Computed values

We ran DFT (r2SCAN) on Cu incorporated on the Co sublattice (Cu(Co)) in Al4CoRu3 in P4/mmm, #123 (1 out of 4) and found that its substitutional energy is 0.2 eV.
When Sn incorporated on the Al sublattice (Sn(Al)) in AlLiCs2Cl6 in P-3m1, #164 (25% Sn-doped) is calculated with DFT (r2SCAN), the total spin moment m_s of the cell is 1 μ_B and the maximum spin magnetic moment on a single atom is 0.306 μ_B.
When Bi incorporated on the Te sublattice (Bi(Te)) (next to 2 Ge, 3 In and 1 Sn) in SnIn2GeTe4 in P2/m, #10 (12.5% Bi-doped) is calculated with DFT (PBEsol), the DOS within ~0.4 eV of E_F is 0.434 states/eV per atom.
When HgMgSi2P4 in I-4, #82 is calculated with PET-OMAD-S+D3(BJ) (machine-learned potential), the average volume per atom is 20 Å³ per atom.
We ran TASK on Ru incorporated on the Al sublattice (Ru(Al)) in zinc-blende AlN (12.5% Ru-doped) and found that its total spin moment m_s of the cell is 1 μ_B and its maximum spin magnetic moment on a single atom is 0.689 μ_B.
We ran hybrid DFT (HSE06) on the (100) surface of LaAgOSe in P4/nmm (8.2 Å film) and found that its mean NN distance is 2.449 Å, its separation of the film's two opposite outermost atomic planes is 6.253 Å and its min. internuclear distance is 2.209 Å.
We ran hybrid DFT (HSE06) on a neutral Zn vacancy (site 2 of 4) in HfZr3Zn8 in P3m1 (36-atom cell, from the pure elements) (remark: doubtful: it includes the strain energy of another functional's geometry) and found that its formation energy E_f is 2.0 eV.
We ran DFT (PBEsol) on Sb substituting for V (12-fold site) in V3B2 in P4/mbm (1 in 18) and found that its DOS within ~0.4 eV of E_F is 0.393 states/eV per atom.
When Al incorporated on the B sublattice (Al(B)) in AgBC4N4 in P-43m, #215 (1 out of 4) is calculated with DFT (r2SCAN), the substitutional energy is -0.1 eV.
When the (110) facet of Cu3Zr4 in I4/mmm, #139 (t_film = 11.4 Å) is calculated with EAM (force field), the E_surf is 1.2 J/m^2.
We ran HSE06+D3(BJ) on LuYCl2Br4 in C2, #5 (remark: doubtful: it includes the strain energy of another functional's geometry) and found that its mixing enthalpy with respect to C2/m YClBr2 and C2/m LuClBr2 is -0.027 meV atom⁻¹.
When the (100) facet of ZnNi8Co2 in C2/m, #12 (t_film = 18.2 Å) is calculated with PET-OMat-S (machine-learned potential), the E_surf is 2.7 J/m^2.